Simulation summary

CLa<sub>2</sub>Os (space group P4/mbm)
functional: DFT (r2SCAN)
magnetic moment: 0.00 μB/atom

ZnSO<sub>4</sub> (zinc sulfate) (space group P2<sub>1</sub>2<sub>1</sub>2<sub>1</sub>)
functional: hybrid DFT (HSE06)
magnetic moment: 0.00 μB/atom

MgNiP2S6 (space group P21)
functional: r²SCAN+rVV10
magnetic moment: 0.00 μB/atom

Cs<sub>4</sub>Cu<sub>2</sub>Ga<sub>2</sub>Li<sub>4</sub>S<sub>3</sub>Se<sub>5</sub> (space group C2)
functional: DFT (r2SCAN)
magnetic moment: 0.00 μB/atom

Al<sub>4</sub>Se<sub>3</sub>Zn (space group Pmn2<sub>1</sub>)
functional: r²SCAN+rVV10
magnetic moment: 0.00 μB/atom

CaP<sub>2</sub>Si (space group Fdd2)
functional: DFT (r2SCAN)
magnetic moment: 0.00 μB/atom

Ag<sub>12</sub>Cd<sub>11</sub>Ga<sub>11</sub>GdTe<sub>36</sub>Zn (space group Cm)
functional: r²SCAN+rVV10
remark: the magnetic order is undecided
magnetic moment: 0.10 μB/atom

C<sub>4</sub>TiZr<sub>3</sub> (space group Pm-3m)
functional: DFT (r2SCAN)
magnetic moment: 0.00 μB/atom

Mo<sub>8</sub>O<sub>48</sub>Rb<sub>8</sub>Sb<sub>6</sub>TeW (space group C2)
functional: HSEsol
magnetic moment: 0.03 μB/atom

Bi<sub>4</sub>Ca<sub>3</sub>Ni<sub>3</sub> (space group I-43d)
functional: r²SCAN+rVV10
magnetic moment: 0.00 μB/atom

InScTe<sub>2</sub> (space group I4/mcm)
functional: r²SCAN+rVV10
magnetic moment: 0.00 μB/atom

BiSbSe<sub>3</sub> (space group Pnma)
functional: HSE06+D3
magnetic moment: 0.00 μB/atom

GeSn<sub>2</sub>Y (space group Cmcm)
functional: DFT (r2SCAN)
magnetic moment: 0.00 μB/atom

RuTc<sub>2</sub>TiV<sub>2</sub> (space group Cmmm)
functional: DFT (r2SCAN)
magnetic moment: 0.00 μB/atom

B<sub>4</sub>KO<sub>10</sub>Tl<sub>3</sub>Zn<sub>2</sub> (space group P1)
functional: DFT (r2SCAN)
magnetic moment: 0.00 μB/atom

Li3Ti3Ta5Co8Si8 (space group R3m)
functional: DFT (r2SCAN)
magnetic moment: 0.00 μB/atom

Co3Sn6RuTe6 (space group R-3)
functional: DFT (r2SCAN)
magnetic moment: 0.00 μB/atom

Al<sub>4</sub>Ca<sub>7</sub>NdO<sub>24</sub>Ta<sub>4</sub> (space group P1)
functional: r²SCAN+U
remark: 4f moments left out
magnetic moment: 0.00 μB/atom

AlCd<sub>2</sub>LiMg<sub>4</sub>Te<sub>8</sub> (space group I-4m2)
functional: r²SCAN+rVV10
magnetic moment: 0.00 μB/atom

Ca<sub>11</sub>O<sub>19</sub>Si<sub>4</sub> (space group Cm)
functional: DFT (r2SCAN)
magnetic moment: 0.00 μB/atom

K2ZnZrSe3S (space group Pm)
functional: r²SCAN+rVV10
magnetic moment: 0.00 μB/atom

Fe9Ni8Te4 (space group P4/m)
functional: DFT (r2SCAN)
magnetic moment: 1.48 μB/atom

2H-cuprous chromite
functional: r²SCAN+U
magnetic moment: 0.00 μB/atom

Nd3Zn2Cl2 (space group I4/mmm)
functional: r²SCAN+rVV10
remark: 4f moments left out; the magnetic order is undecided
magnetic moment: 0.00 μB/atom